Sn-O bond breaking by H2O2(aq), without O-O scission, in SnO2 modeled as a Sn(OH)F2-OSn(OH)3 cluster, with 3 extra explicit water molecules and 1 M etchant, route where the new group first attaches to the metal
functional: ωB97M-V/SMD//B3LYP-D4
remark: this method missed its lab check; no saddle was found, so a constrained structure stands in for it; includes the metal's uptake of water; the metal may hold too few waters; forms with a further bridge, which can be much lower, were left out
electronic energy of the second transition state (Sn–O bond breaking with hydrogen transfer) with respect to the isolated reactants: -144.5 kJ mol⁻¹

HCl-mediated In–N bond scission in the InN model cluster In(OH)2(H2O)-NH2 in water, 3 additional explicit water molecules, 1 M preassociated etchant, incoming ligand binds to the metal first
functional: ωB97M-V/SMD//B3LYP-D4
remark: this method missed its lab check; includes the metal's uptake of water; the metal may hold too few waters
TS2 electronic energy (In-N bond breaks, vs. free reactants): -98.2 kJ mol⁻¹

aqueous cleavage of the Si-Si bond of SiH(OH)-SiH2 in the ring SiH(OH)(SiH2)5 (a cluster model of amorphous silicon) by F⁻, with 3 extra explicit water molecules and 1 M etchant, via an associative route
functional: ωB97M-V/SMD//B3LYP-D4
remark: this method missed its lab check; no saddle was found, so a constrained structure stands in for it
ΔE‡_elec (separated reactants → TS2, Si–Si bond rupture): -28.2 kJ mol⁻¹

the aqueous cleavage of the Sn-O bond of Sn(OH)3-OSn(OH)3 (a cluster model of SnO2) by F⁻, 6 further explicit waters, etchant at 1 mol/L, a path on which the metal first binds the new group
functional: ωB97M-V/SMD//B3LYP-D4
remark: this method missed its lab check; no saddle was found, so a constrained structure stands in for it; includes the metal's uptake of water; the metal may hold too few waters; forms with a further bridge, which can be much lower, were left out
TS2 electronic energy (Sn-O bond breaks, vs. free reactants): -173.3 kJ mol⁻¹

HF2⁻(aq) with NH4⁺(aq) cleaving the Si-Si bond of SiH-Si at a corner of a ten-atom silicon cluster capped with H modelling a (111) surface, 1 M pre-complexed etchant, +3 explicit H2O, associative route
functional: ωB97M-V/SMD//B3LYP-D4
remark: this method missed its lab check; no saddle was found, so a constrained structure stands in for it
ΔE‡_elec (separated reactants → TS2, Si–Si bond rupture): 66.2 kJ mol⁻¹

the aqueous cleavage of the Zr-O bond of Zr(OH)3-OZr(OH)3 (a cluster model of ZrO2) by H3PO4, 3 further explicit waters, etchant at 1 mol/L, a path on which the metal first binds the new group
functional: ωB97M-V/SMD//B3LYP-D4
remark: this method missed its lab check; includes the metal's uptake of water; the metal may hold too few waters; forms with a further bridge, which can be much lower, were left out
electronic energy of TS2 (H transfer) relative to the separated reactants: -198.7 kJ mol⁻¹
electronic energy of TS3 (Zr-O bond cleavage) relative to the separated reactants: -168.2 kJ mol⁻¹